compound; case; functional; remark; result
clean (110) surface of molybdenum; "reaction MoO2Br2 → MoO2Br* + Br* at a full inhibitor layer of butanethiol (bound by BuSH → C4H9S* + ½ H2; 5.9 per nm²), A = 1.54 nm², P = 10 Pa"; transition-state theory on rev-vdW-DF2//r2SCAN+rVV10; "not checked against measurements; from a constrained structure, not a true saddle; other bonds change too; the inhibitors move aside, over an unknown barrier; the top may be a constrained point on the way into the layer; with estimated vibrations"; log10(k_−1/s⁻¹) for the reverse step at 400 °C -13.3
amorphous MoO3 with 4.1 × 10¹⁴ OH/cm² (model of Mo native oxide); "reaction Ru(EtCp)2 → C14H17Ru* + H* (by C-H scission; Ru(EtCp)2 = bis(ethylcyclopentadienyl)ruthenium) at a full inhibitor layer of bis(dimethylamino)dimethylsilane (bound by SiMe2(NMe2)2 + H* → SiC4H12N* + C2H7N; 2.0 per nm²), A = 1.46 nm², P = 10 Pa"; transition-state theory on optB88-vdW//r2SCAN+rVV10; "not checked against measurements; a structure isn't fully relaxed; from a constrained structure, not a true saddle; its electronic state is in doubt; one patch of a glass that a learned potential made; with estimated vibrations"; log10(k_−1/s⁻¹) for the reverse step at 250 °C 0.7
hydroxylated m-ZrO2(-111) with 4.5 × 10¹⁴ bridging OH/cm²; reaction O-H* + HfCp2Cl2 → O-Hf(C5H5)Cl2* + CpH (HfCp2Cl2 = dichlorobis(cyclopentadienyl)hafnium), A = 1.33 nm², P = 10 Pa; transition-state theory on HSE06-D3(BJ)//r2SCAN+rVV10; "r2SCAN+rVV10 missed its lab check on sticking probabilities; a higher saddle may lie on the way; a lower path may exist; other bonds change too"; log10(k_−1/s⁻¹) for the reverse step at 250 °C 9.3
bare Ru(0001); "reaction C3H8N* + H2O → NMe3 + OH* at a full inhibitor layer of trimethylamine (bound by NMe3 → C3H8N* + ½ H2; 3.2 per nm²), 1.57 nm² cell, gas at 10 Pa"; transition-state theory on rev-vdW-DF2//r2SCAN+rVV10; r2SCAN+rVV10 missed its lab check on layers' densities and losses; "log10(k_−1/s⁻¹) for the reverse step at 250 °C 5.8; Arrhenius activation energy for desorption of the gaseous product at 250 °C 0.65 eV; lg(k_des/s⁻¹) for gaseous product desorption, T = 250 °C 11.2; log10 γ (γ = reaction probability per collision) at 250 °C -7.8"